Compound & Space group & System & expt. & Method & Result \\
\hline
rock salt YSb & Fm$\bar{3}$m & - & - & revPBE & density of states within about 0.2 eV of the Fermi level 0.143 states/eV per atom \\
hcp Pd & P63/mmc & +2.25% shear strain between [1-100] and [0001] & - & GGA-PBEsol & density of states within about 0.2 eV of the Fermi level 2.308 states/eV per atom; mean Fermi velocity 2.320 10⁵ m/s; energy relative to the unstrained cell 0.763 meV/atom; shear stress 0.734 GPa \\
Hf$_{2}$MoMnAl$_{2}$ & Amm2 & +2% biaxial strain parallel to (010), zero out-of-plane strain & - & PET-OMat-S (machine-learned potential) & energy relative to the unstrained cell 12.40 meV/atom; mean in-plane stress, positive in tension 5.744 GPa \\
Ga$_{5}$SbP$_{6}$ & P3m1 & - & - & PET-OMat-S (machine-learned potential) & formation energy -0.25 eV per atom \\
AlP & R$\bar{3}$m & - & AlP (F-43m): bulk modulus = 95 GPa & GGA-PBEsol & bulk modulus 77 GPa \\
NbSeTe & P$\bar{6}$m2 & - & - & PBE+D3(BJ) & volume 23.2 Å³ per atom \\
BiSbS$_{3}$ & Cc & - & - & GGA-PBEsol & mean distance from the S site to its first shell of neighbours 2.685 Å \\
ordered AlAs$_{0.5}$Sb$_{0.5}$ & P$\bar{4}$m2 & - & - & vdW-DF-cx & volume 26.5 Å³ per atom \\